First-principles data

Crystal, Space group, System, measured, Theory, Remark, Result
HfV5Sn2, P-4m2, -, -, PET-OMat-S (machine-learned potential), -, formation energy -0.03 eV/atom
4H-zinc monosulfide, -, at 5 GPa, "ZnS (4H, P63mc) at ambient pressure: band gap = 3.85 eV", GLLB-SC, -, calculated smallest direct gap 3.933 eV
CsRbMg2As2, P4mm, -, -, r2SCAN, -, density 3.843 g/cm³; mean distance to the nearest neighbour 3.019 Å; lattice constant a 4.617 Å; lattice constant c 8.448 Å; mean distance from the As site to its 4 nearest neighbours 2.723 Å
Ga4Ag2Ca, No. 139, -, -, LDA, doubtful: it includes the strain energy of another functional's geometry, formation energy -0.19 eV/atom
InCu4La, No. 216, (001)-plane biaxial strain: -2%, -, LDA, -, calculated band gap 0.00 eV
Ni3Rh2, No. 139, -, -, HSE06, doubtful: the cell isn't fully relaxed, volume 12.4 Å³/atom
BaZnAsF, P4/nmm, -, -, PBEsol, doubtful, lattice thermal conductivity along the c axis at 300 K 3.555 W/(m K)
Hg5SSe3Te, Imm2, -, -, Stillinger-Weber (force field), -, shear modulus (Hill average) 17.76 GPa; Young's modulus (Hill average) 47.76 GPa; Poisson's ratio (Hill average) 0.345; longitudinal speed of sound in a polycrystal 3.034 km/s; transverse speed of sound in a polycrystal 1.476 km/s; elastic Debye temperature 161.6 K